DFT results

| Formula | Space group | System | Theory | Result |
|---|---|---|---|---|
| Ca2MnO4 | I4/mmm | - | DFT (r2SCAN) | net magnetic moment μ 0.00 Bohr magnetons per atom |
| VGa₂O₄ | Imma, #74 | - | r2SCAN+U | compression modulus 200 GPa |
| 2H-lead diiodide | P3̄m1, #164 | (0001) slab | r2SCAN+rVV10 | surface formation energy 0.10 J m⁻² |
| In₆Ba | P4/nbm, #125 | (211) slab | DFT (r2SCAN) | surface formation energy 0.54 J m⁻² |
| lutetium stannate (Lu₂Sn₂O₇) | Fd3̄m, #227 | - | DFT (r2SCAN) | modulus of elasticity in shear 105 GPa; tensile modulus 267 GPa |
| HfNb6Mo2 | C2/m | (20-3) surface | DFT (r2SCAN) | surface formation energy 2.48 J m⁻² |
| CH4 | I-43m | - | r2SCAN+D4 | lattice energy (E_latt) 10.9 kJ/mol |
| PON9 | P21/c | (100) surface | r2SCAN+rVV10 | valence band maximum below the vacuum level 7.55 eV |
| ThB2C | R-3m | - | DFT (r2SCAN) | cell volume per atom 12.4 Å^3/atom |
| PdLaSb₂ | P4/nmm, #129 | - | rev-vdW-DF2 | calculated density 7.95 g/cm³; energy relative to the most stable decomposition products -13 meV/atom; electronic DOS g(E_F) 0.76 per eV per atom |
| rock-salt indium(III) phosphide | Fm3̄m, #225 | - | DFT (r2SCAN) | net magnetic moment μ 0.00 Bohr magnetons per atom |
| cavoite (V₃CaO₇) | - | - | hybrid DFT (HSE06) | HSE06 mean altermagnetic band splitting 0.001 eV |
| Sc₂OSe₂ | C2/m, #12 | - | DFT (r2SCAN) | compression modulus 67 GPa |
| Ti₂HfC₃ | Immm, #71 | (010) slab | DFT (r2SCAN) | surface formation energy 1.76 J m⁻² |
| GaY₂S | Cmcm, #63 | - | DFT (r2SCAN) | net magnetic moment μ 0.00 Bohr magnetons per atom |
| Ni₃CrSb₄ | P3̄m1, #164 | - | r2SCAN+DMFT at 600 K with a fixed double counting | magnetic-ion character at the poorer band edge in DMFT, set to 0 if gapless or if a wide band determines the gap 0.00 % |